Computed values

With r²SCAN+rVV10, we obtain for the band of the Al-O stretch of OH bonded to Al (mixed with the Si-O stretch of OH bonded to Al and Si; one mode per cell) at the reacting site after the step Al-O-H* + Hf(NMe2)4 → Al-O-Hf(NMe2)3* + HNMe2 (earlier: AlMe3 monomer binds at O-H and loses Me as CH4, then H2O replaces the grafted group's Me with OH, releasing CH4 (twice)) on hydroxylated (101) face of α-cristobalite SiO2 with 4.9 OH nm⁻² present as single silanols (1.6 nm² cell) (remark: such values missed their lab check in r2SCAN+rVV10; the product may have lower forms) a harmonic frequency ω of 795 cm^-1 and a harmonic band position after H → D exchange of 781 cm^-1.